r2SCAN gives the Sn_Ir defect in Cu3Au-type NbIr₃ (1/24 substitution) a D(E) averaged from about 0.4 eV below to about 0.4 eV above EF of 0.381 states/eV per atom.
PBEsol predicts that the (0001) surface of TaCo3 in P63/mmc (6.2 Å film) has a mean nearest-neighbour (NN) spacing of 2.489 Å, a vertical distance between the film's topmost and bottommost nuclei of 4.077 Å and a min. internuclear distance of 2.469 Å.
HSE06 gives a (010) slab of ordered Cd₀.₈Zn₀.₂S₀.₈Se₀.₂ in Imm2, no. 44 (thickness t = 8.1 Å) a mean nearest-neighbour (NN) spacing of 2.450 Å, a vertical distance between the film's topmost and bottommost nuclei of 6.770 Å and a min. internuclear distance of 2.304 Å.
r2SCAN+SOC predicts that a (100) slab of SrMg₂Ag₄ in I4/mmm, no. 139 (thickness t = 3.6 Å) (remark: doubtful) has a D(E) averaged from about 0.2 eV below to about 0.2 eV above EF of 0.507 states/eV per atom.
r2SCAN predicts that a (010) slab of ordered Si₀.₅Ge₀.₂₅Sn₀.₂₅ in Fmm2, no. 42 (19.4-Å-thick slab passivated with hydrogen) has a calculated band gap of 0.41 eV.
r2SCAN gives a neutral Co-on-Cr antisite in CrCoB in Fmmm (36-atom cell) (remark: doubtful) a D(E) averaged from about 0.4 eV below to about 0.4 eV above EF of 0.564 states/eV per atom, a spin polarization around the Fermi energy of 6.78 %, a total spin magnetic moment of the cell of 15.49 Bohr magnetons and a highest spin moment of any atom of 1.744 Bohr magnetons.
HSE12s predicts that a (100) slab of CaRuCuSi₂ (approx. thickness 8 Å, La instead of the outermost Ca) has a work function Φ of 3.66 eV.
r2SCAN gives the Ga_Pt defect in PtCu₃ in P6₃/mmc, no. 194 (x_Ga = 25%) a D(E) averaged from about 0.4 eV below to about 0.4 eV above EF of 0.331 states/eV per atom.
r2SCAN predicts that the (110) surface of Ti2Ru3Ga in P4/mmm (8.6 Å film) has a surface energy per unit area of 2.52 J/m^2.
r2SCAN gives the neutral Hf_Ga defect in L21 HfCo₂Ga (32-atom host supercell) an average displacement of first-nearest-neighbor atoms away from the defect site of -0.004 Å and a max. displacement of host atoms of 0.065 Å.
r2SCAN predicts that the (11-20) surface of Mg2Cd2S3Te in R3m (6.3 Å film) has an E_vac − E_CBM of 3.56 eV.
PBEsol predicts that IrCo₂Pt in R3̄m, no. 166 has a net magnetization of 0.95 Bohr magnetons per atom.
MACE-MPA-0 (machine-learned potential) predicts that the neutral Vac_Cu defect (4-fold site) in MgCu₂O₄ in Imma, no. 74 (28-atom supercell, elemental reference states) (remark: doubtful: it relaxed to a cell whose proportions differ from the given one's by over 8%) has a formation energy E_f of 3.75 eV.
r2SCAN+SOC predicts that the neutral Rh_In defect in IrRhIn₂ in P4/mmm, no. 123 (32-atom supercell, elemental reference states) (remark: doubtful: it includes the strain energy of another functional's geometry) has a formation energy E_f of 1.36 eV.
HSE06 gives As substituting for Te in Rb2KTeH in P4/mmm (1 in 8) a substitutional energy of 2.85 eV.
r2SCAN gives a (110) slab of Ba₂Ca₃Ag₂ in C2/m, no. 12 (thickness t = 8.4 Å) a mean nearest-neighbour (NN) spacing of 3.160 Å, a vertical distance between the film's topmost and bottommost nuclei of 6.672 Å and a min. internuclear distance of 3.073 Å.